Simulation summary

crystal, symmetry, case, functional, remark, result, experimental value
tetragonal FeCo₂Ga₄, I4/mmm, biaxially strained by +1.2% in the (001) plane, r2SCAN, doubtful, magnetic moment 0.0 μB per atom, -
tetragonal NbMo₇, P4/mmm, strained +2.4% in shear between [100] and [001], r2SCAN, -, mean distance to the nearest neighbour 2.711 Å; shortest distance from Nb to its first shell of neighbours 2.724 Å; longest distance from Nb to its first shell of neighbours 2.787 Å, -
LuBiC3N6, R3, -2% biaxial strain in the (0001) plane, r2SCAN, -, "energy relative to the unstrained cell 4.043 meV/atom; mean in-plane stress, positive in tension -1.663 GPa", -
sudovikovite (platinum diselenide), -, +1% uniaxial strain parallel to [112̄0], MN12-L, -, theoretical band gap 0.0 eV, "PtSe2 (1T, P-3m1): band gap 0.62 eV (film, bilayer, scanning tunneling spectroscopy)"
Hf3NbO8, P-4m2, -, SCAN, -, density of states within about 0.4 eV of the Fermi level 0.293 states/eV per atom, -
trigonal WTeO₆, P3, -, evGW0@r2SCAN, -, theoretical band gap 3.8 eV, -
monoclinic silver(I) carbonate, -, +0.75% uniaxial strain parallel to [100], LAK, doubtful, hole mass (harmonic mean over directions) 1.279 m_e, -
orthorhombic AuLi₂, Pnma, -, r2SCAN, doubtful, mean distance to the nearest neighbour 2.662 Å; lattice constant a 5.406 Å; lattice constant c 7.989 Å; shortest distance from Au to another atom 2.653 Å, -
tetragonal LaPdGa₂Si, I4mm, -, PBEsol, -, density of states within about 0.2 eV of the Fermi level 0.329 states/eV per atom, -
orthorhombic CoPt₂Cu₃, Pmmm, biaxially strained by +0.5% in the (001) plane, r2SCAN, -, "density of states within about 0.2 eV of the Fermi level 0.489 states/eV per atom; spin polarisation near the Fermi level -35.24 %; largest spin moment on one atom 2.197 μB; orbital moment of the most magnetic element 0.054 μB; energy relative to the unstrained cell 0.620 meV/atom; mean in-plane stress, positive in tension 1.564 GPa", -
monoclinic Cd₂Zn₄S₂TeSe₃, Cm, +1% uniaxial strain parallel to [001], HSE06, -, volume 25 Å³ per atom, -
perovskite cesium cadmium fluoride, -, -, evGW0@r2SCAN, -, onset of strong absorption (10 per μm) 8.614 eV; reflectance at 589 nm 3.910 %; refractive index at 589 nm 1.493; extinction coefficient at 589 nm 0.000; refractive index at 193 nm 1.588; extinction coefficient at 193 nm 0.000, -
monoclinic La₄ScSbSe₂, P2/m, -, r2SCAN, -, formation energy -1.2 eV per atom, -
orthorhombic Mn₂B₂Ge, Cmmm, -, BLYP, -, magnetic moment 0.3 μB per atom, -
K2Ti4O9, C2/m, +2.4% uniaxial strain along [010], SevenNet-l3i5 (machine-learned potential), -, "energy relative to the unstrained cell 3.710 meV/atom; uniaxial stress, positive in tension 3.596 GPa", -
monoclinic BiSeCl (bismuth selenochloride), P2₁/m, -, PBE0, -, theoretical smallest direct gap 2.952 eV; median energy of the optical transitions 5.735 eV, -
NaGaCr2O8, C2/m, "+3.6% biaxial strain in the (100) plane, other dimensions held", HSE06, -, theoretical band gap 3.7 eV, -
cubic W₃Pt, Pm3̄n, -, PBEsol, -, volume 16 Å³ per atom, -
KYFeCl6, P312, -, PBEsol, -, magnetic moment 0.4 μB per atom, -
VNiSi, Pnma, -2.4% uniaxial strain along [001], MACE-MPA-0 (machine-learned potential), -, volume 12 Å³ per atom, -
orthorhombic Ta₂OsIr₂NiZn₂, C222, at 15 gigapascals, LDA, -, theoretical band gap 0.0 eV, -
monoclinic CsRbK₂Cl₄, P2/m, -, HSE06, -, volume 36 Å³ per atom, -
SrBi2O6, P-31m, +3% uniaxial strain along [11-20], PBEsol, -, onset of strong absorption (10 per μm) 2.358 eV; reflectance at 589 nm 20.20 %; refractive index at 589 nm 2.579; refractive index at 193 nm 2.441; extinction coefficient at 193 nm 0.744, -
orthorhombic Ga₄AlB₃As₈, Pmm2, -, r2SCAN, -, density 5.070 g/cm³; mean distance to the nearest neighbour 2.268 Å; lattice constant a 3.754 Å; lattice constant b 7.535 Å; lattice constant c 10.86 Å; mean distance from the As site to its first shell of neighbours 2.311 Å, -